Calculated properties

| compound | space group | case | method | density of states within about 0.2 eV of the Fermi level [states/eV per atom] |
|---|---|---|---|---|
| GeCSi6 | Pm | -4.5% biaxial strain in the (001) plane, other dimensions held | revPBE | 0.152 |